Computed values

Q: What does r2SCAN on HSE06 geometries give for antisite Zn on the Ga sublattice (Zn$_\text{Ga}$) in InGaZnO$_4$ (space group P2/m) (Ga and Zn ordered in rows, charge +1, spin 1, about Cs symmetry, nucleus: In with 6 O at 2.14 to 2.24 Å, 3.28 Å from the atom with the most spin, mean of 2 alike) (remark: a mean over unlike nuclei or directions; the isotropic part lacks core polarization)?
A: The Fermi contact hyperfine parameter a of ¹¹⁵In is -43.9 MHz and the ¹¹⁵In anisotropic HF coupling A$_{aniso}$ (A∥ = A$_{iso}$ + 2A_aniso) is 0.30 MHz.

Q: What does r2SCAN+rVV10 give for the reaction Ga* + 3 F* + 3 HCl(g) → Ga vacancy + GaCl3(g) + 3 HF(g) at a top Ga atom (originally bonded to 6 F) on six-coordinated surface site of GaF$_3$(01-12) (periodic surface cell, 2.01 nm² in area) (remark: this method missed its lab check on which materials etch)?
A: The overall reaction energy per removed atom is 3.52 eV.

Q: What does r²SCAN give for a Cr atom occupying a Si lattice site (Cr$_\text{Si}$) in zinc-blende SiC (lowest-energy configuration for each charge state) (remark: not checked against measurements)?
A: The defect relaxation volume for q = 0 is 2.9 Å^3, the biaxial strain coefficient of the formation energy, (001) plane, tensile strain positive, charge state q = 0 is -55 meV/% and the ∂E$_{form}$/∂ε for [110] uniaxial loading with free lateral relaxation, tensile strain positive, charge 0 is -29 meV/%.

Task: estimate the PBEsol on rescaled r2SCAN geometries result for the substitutional-interstitial Si-B pair (Si on the Cu site) in Cu (space group Fm-3m) (108-atom host supercell) (remark: not checked against measurements; the lone B has another site of nearly the same energy; may not be converged with the k-mesh).
Answer: binding energy of the lowest-energy configuration found (positive = attractive) 0.009 eV

Task: estimate the ωB97X-D3(BJ) result for the reactant complex of the gas-phase abstraction Ru(EtCp)2 + H → Ru(cyclo[C(CHCH3)CHCHCHCH])(EtCp) + H2 (multiplicity: doublet).
Answer: entropy relative to the separated reactants at 298 K and 1 bar -60.6 J/(mol K), net charge of the first reactant fragment from Hirshfeld population analysis -0.03 e and fragment spin population of reactant 1 0.04

Task: estimate the LDA on PBEsol geometries result for vacancies created by randomly removing Si atoms in VSi$_2$ (space group P6$_2$22) (5.8 defects per 100 lattice sites, i.e. 9% of the Si sublattice).
Answer: electronic density of states at the Fermi energy, N(E$_F$) 0.53 states/(eV atom)

Q: What does r2SCAN-D4/SMD//B3LYP-D4 with 12 explicit outer waters give for the aqueous equilibrium [WO2(C2H4NO2)(OH)2]⁻ ⇌ [WO3(C2H4NO2)(OH)]²⁻ + H⁺ (ligand, in any protonation state: glycinate) (remark: the same calculation in ωB97M-V/SMD missed its lab check; the method's mean absolute error on like measurements is 2.6 log units)?
A: The acidity constant pK_a at 25 °C is 6.3.

Task: estimate the ωB97M-V/C-PCM//B3LYP-D4 result for the wet-etch reaction in which aqueous F⁻ breaks the Si-Si bond of silicon modeled as a SiHF$_2$-SiH$_3$ cluster (extra explicit waters: 3, etchant: 1 M, mechanism: associative) (remark: this method missed its lab check; the change with temperature is unreliable).
Answer: log10 of the reaction rate per bond in 1/s from the Eyring equation at 80 °C with 1 M etchant 3.4

Task: estimate the r2SCAN+rVV10 result for the fcc Cu(111) / one sheet of 2H-MoS2 / fcc Cu(111) junction (listed from the bottom up, matched at 19:12:19 surface cells, strained by up to 0.1%, each crystal's close-packed rows turned from the last one's by 7° then 7°, the two leads twinned, taking the sheet's zigzag rows) (remark: the same calculation in r2SCAN missed its lab check; an idealized interface).
Answer: work of adhesion (between the 2H-MoS2 and the upper Cu) 1.05 J/m²

Task: estimate the ωB97M-V//ωB97X-D3(BJ) result for gaseous Ti(NH2)(NMe2) (name: amido(dimethylamido)titanium) (remark: a structure keeps a stray imaginary mode).
Answer: Ti 3d contribution to the orbital from which the electron is removed in vertical ionisation 49 %, Ti 4s contribution to the orbital from which the electron is removed in vertical ionisation 44 % and rms radius of the hole orbital for vertical ionization 1.6 Å

Task: estimate the r2SCAN ΔSCF on HSE06 geometries result for an O atom (bonded to 3 Al at 1.76 to 2.04 Å; 1.5 Å into the amorphous Al2O3 from the interface) in a stack of Al2O3 on Ge(001) (remark: atoms' shifts narrowly missed their lab check; one small model of the interface).
Answer: ΔE$_B$(O 1s) referenced to the average line position inside the a-Al$_2$O$_3$ layer -0.98 eV

Q: What does r²SCAN give for Cu in an interstitial position (Cu$_\text{i}$) in monoclinic HfO$_2$ (lowest-energy configuration for each charge state) (remark: not checked against measurements)?
A: The trap level E$_t$ − E$_v$ (1-/1+) is 4.02 eV, the pressure coefficient of ε(+1/-1) − E$_V$ is 21 meV/GPa and the d(E$_C$ − E$_T$)/dp, +1/-1 level is -15 meV/GPa.

Task: estimate the r²SCAN result for Ni substituting for Si at the metastable form of the coincidence interface of Si-terminated NiSi2(111) with O-terminated α-quartz SiO2(0001) (one antisite atom per 0.88 nm², 7:4 coincidence of surface cells, 19.1° rotation, SiO$_2$ strained by 2.4% and 2.4%) (remark: not checked against measurements; an idealized interface, with no sites tried inside the SiO2; the partner has distorted; the clean interface may be only metastable).
Answer: min E$_{seg}$ vs. substitutional solute in bulk NiSi$_2$ (E$_{seg}$ < 0: segregation favored) 1.07 eV

Q: What does RPBE//rev-vdW-DF2 give for dissociation of adsorbed SiHI$_3$ into adsorbed SiHI$_2$ and an adsorbed I atom on Si-terminated MnP-type RhSi(011) (axes b < a < c) (remark: no saddle was found on the path; the reactant is unbound in this method, so this means little; the top lies below the separated reactants or products)?
A: The proposed-path barrier height above the adsorbed initial state is -0.24 eV.

Task: estimate the GGA-PBEsol result for Hf$_3$Te$_2$ (space group I4/mmm) (structure optimized with r2SCAN) (remark: without dispersion, so weakly bound layers or chains may lie too far apart).
Answer: ⟨v$_F$⟩ 4.60 ×10⁵ m/s

Q: What does rev-vdW-DF2 on r2SCAN+rVV10 geometries give for single Pb atom on freestanding 1H-WS$_2$ monolayer with one S vacancy in the top S layer (remark: not checked against measurements; assumes that the spin changes freely)?
A: The through-sheet diffusion barrier from above, starting at the landing site is 8.51 eV and the penetration barrier from below, relative to the landing site is 6.75 eV.

Q: What does PBEsol + Boltzmann transport with a constant mean free path give for La3Ga (space group Pm-3m) (r2SCAN structure) (remark: the same calculation in r2SCAN missed its lab check; the lattice has imaginary phonons at 295 K in one or more functionals)?
A: The ordinary Hall coefficient for ω$_{cτ}$ ≪ 1 at 295 K (R$_H$ < 0 for electrons) is -1.17 ×10⁻¹⁰ m³/C.

Q: What does LDA on r2SCAN+rVV10 geometries give for a 180° wall with an (100) wall plane in the polar o-phase (Pca2_1) of ZrO$_2$ (with the tetragonal pattern reversed and the polar layers in register) (remark: not checked against measurements)?
A: The DW energy is 248.9 mJ/m² and the E$_m$ of the whole wall for one step, with O retained in its cation tetrahedron is 788.7 mJ/m².

Task: estimate the r2SCAN on r2SCAN+rVV10 geometries result for a free-standing (111) slab of polar orthorhombic (Pca21) Hf$_{0.5}$Zr$_{0.5}$O$_2$ with 2 cation layers (P$_s$ along c, interleaved Hf and Zr atomic layers, each surface carrying 4 H$_2$O and the positive one donating 1 H⁺ to the negative one, counts per 45 Å² cell) (remark: not checked against measurements; some molecules are loosely bound and turn easily; sensitive to the arrangement of H).
Answer: vacuum level (VL) offset of the +P face with respect to the −P face 1.02 eV

Task: estimate the rev-vdW-DF2 with HSE06 band edges result for a Br atom occupying a Se lattice site (Br$_\text{Se}$) in monoclinic As$_2$Se$_3$ (4e site, 2 × As at avg. 2.43 Å, all Δμ = 0 vs. the pure elements) (remark: not checked against measurements).
Answer: defect formation energy with E$_F$ halfway between the VBM and CBM 0.31 eV and lowest-formation-energy charge state at midgap 1 e

Q: What does r²SCAN give for Cl at an interstitial site in amorphous In-Ga-Zn oxide (In:Ga:Zn = 2:1:1 at. ratio) (charge -1, as a chloride ion, with Cl bonded to Zn at 2.33 Å, Zn at 2.60 Å) (remark: a learned potential made the glass)?
A: The highest harmonic vibrational frequency of the defect atoms (host fixed) is 235 cm⁻¹ and the net Bader charge of that chlorine atom is -0.67 e.

Q: What does PBE0-D3(BJ)//ωB97X-D3(BJ) give for the gas-phase ion-pair formation e⁻ + Cu(NEtMe) → Cu⁻ + NEtMe⁺ (rearranged) + e⁻ (remark: not checked against measurements)?
A: The thermodynamic threshold energy at 0 K is 5.92 eV.

Q: What does HISS give for an N DB with two Si back bonds near the Si$_2$N$_2$O/(001) Si interface (distance from interface 1 into the amorphous Si$_2$N$_2$O: 0.4 Å) (remark: one site in one model; shallow levels aren't counted; the defect moves or rebonds away from this site)?
A: The stable charge state at the Si VBM is 1 e and the defect charge state with the Fermi level at the Si conduction band edge is 0.00 e.

Task: estimate the DD-RSH-CAM result for a K atom occupying a Si lattice site (K$_\text{Si}$) in zinc-blende GeSi (space group F-43m).
Answer: closest potassium–germanium distance, charge state +1 2.75 Å, K dopant offset from the lattice site at q = +1 1.27 Å, closest potassium–germanium distance, charge state 0 2.76 Å, K dopant offset from the lattice site at q = 0 1.33 Å, closest potassium–germanium distance, charge state -1 2.78 Å and K dopant offset from the lattice site at q = -1 1.36 Å

Q: What does r2SCAN+rVV10 give for the reaction [C8H20NSi]* + HfCp(NMe2)3 → NMe2* + [C8H20NSi]Hf(C5H5)(NMe2)2* (HfCp(NMe2)3 = (cyclopentadienyl)tris(dimethylamido)hafnium) at a full inhibitor layer of butyl(dimethylamino)dimethylsilane (bound by SiMe2(nBu)(NMe2) → SiC8H20N* + ½ H2; 2.0 per nm²) on bare W(110) slab (1.48 nm² of surface per supercell) (remark: not checked against measurements; a structure isn't fully relaxed; from a constrained structure, not a true saddle)?
A: The TS energy relative to separated reactants is 3.52 eV and the activation energy from the adsorbed state is 4.52 eV.

Q: What does r2SCAN+rVV10 give for the reaction H2(g) + CH3* → H* + CH4(g) (exchange with a surface group; the molecule's H atom bonds to the surface group's C atom, and the rest of the molecule stays on the surface) at a surface Ga atom on otherwise adsorbate-free GaN(10-10) surface (co-adsorbed H on an adjacent N, slab supercell with 1.32 nm² surface area per side)?
A: The zero-point energy correction to the activation energy from the adsorbed state is -0.01 eV, the zero-point vibrational energy (ZPVE) correction to the TS energy, relative to the separated reactants is 0.09 eV, the ZPE correction to the adsorption energy of the unreacted adsorbed state is 0.10 eV and the ΔZPE of reaction (separated reactants → separated products) is 0.15 eV.

Q: What does LC-ωPBE-D3(BJ)/SMD//B3LYP-D4 give for the reaction of Si(OH)$_2$F-H with F⁻ in water that breaks the Si–H bond (extra explicit waters: 3, etchant: 1 M, mechanism: associative) (remark: this method missed its lab check)?
A: The Gibbs free energy of activation ΔG‡ at 25 °C for the greatest climb from the reactants or any previously reached minimum is 84.9 kJ/mol and the log10 of the reaction rate per bond in 1/s from the Eyring equation at 25 °C with 1 M etchant is -2.1.

Task: estimate the r2SCAN+rVV10 result for a tetragonal (P42/nmc) HfO$_2$ supercell with 6.25 Al atoms per 100 cation sites and 1.56 compensating vacancies per 100 O sites, with the dopants filling consecutive cation planes stacked along [001] of the polar phase (Hf$_{30}$Al$_2$O$_{63}$ supercell, zero stress) (remark: this method missed its lab check; the tetragonal cell is distorted, and is tetragonal only on average).
Answer: energy difference from the polar Pca2_1 phase, E − E(Pca2_1) 19.3 meV per formula unit

Q: What does HSE06-D3//r2SCAN+rVV10 give for SiH3(NMe2) adsorbed on amorphous SiO2 with 4.1 OH per nm² (coverage 0.69 per nm², intact) (remark: the same calculation in r2SCAN+rVV10 missed its lab check; one small patch, and a learned potential made the glass; the surface is metastable, as it has a lower form)?
A: The binding energy to the surface (negative if bound) is -0.88 eV.

Task: estimate the r2SCAN+rVV10 result for Ti-substituted Pca2₁ Hf$_{0.5}$Zr$_{0.5}$O$_2$, 6.25% of cation sites (stress-free, one Hf$_{15}$Zr$_{15}$Ti$_2$O$_{64}$ SQS, homogeneous ferroelectric reversal along the tetragonal-mediated path).
Answer: mean distance moved by the anions relative to the cations 0.567 Å and effective charge of an anion over its travel -1.96 e

Task: estimate the RPBE//r2SCAN+rVV10 result for a full inhibitor layer of pinacolborane (bound by HBpin → BC6H12O2* + ½ H2) on bare Ru(0001) (1.57 nm² cell, 2.5 molecules per nm²) (remark: r2SCAN+rVV10 missed its lab check on layers' densities and losses).
Answer: mean per-molecule reaction energy (ΔE) 0.89 eV and reaction energy of putting back the most weakly held molecule 1.31 eV

Task: estimate the r2SCAN+rVV10 result for an isolated Ag adatom at a close-packed step of the Ag(100) surface.
Answer: d$_{NN}$(Ag) at the step foot 2.74 Å, Bader charge at the step's foot -0.02 e and magnitude of the Hirshfeld-partitioned spin moment at the step foot 0.00 μB